First-principles data

The (1 0 0) facet of HfNb2C3 in C2/m (film thickness 4.8 Å) was studied in DFT-PBE, where its mean NN distance equals 2.188 angstrom, its vertical distance between the film's topmost and bottommost nuclei equals 3.139 angstrom and its minimum interatomic distance equals 2.144 angstrom.
Within DFT (r2SCAN), Si substituting for P (site 2 of 3) in Al4P3Sb in P1 (1 in 12) (remark: doubtful) is found to have a total spin magnetic moment of the cell of 0.333 μ_B and a largest atomic spin magnetic moment of 0.034 μ_B.